Simulation summary

With r2SCAN+rVV10, we obtain for the (0 1 0) surface of Pm2Se5 in Cmcm, #63 an electron work function of 5.74 eV. Calculations on silver metasilicate in Cmc2_1, #36 with DFT-r2SCAN yield a ΔHf of -1.54 eV/atom.